We ran r2SCAN on orthorhombic Ru2ScY2 (Immm) and found that its optical dielectric constant (real part, 633 nm) is 2.4 and its absorptive part ε_2 of the complex permittivity for 633 nm light is 22.